Calculations on a Ba dopant on a B site in Al7BN8 (Cm, no. 8) (atomically ordered alloy) with DFT-r2SCAN (remark: this charge state isn't settled) yield a Ba local moment for q = +2 (PAW sphere) of 0.06 μ_B.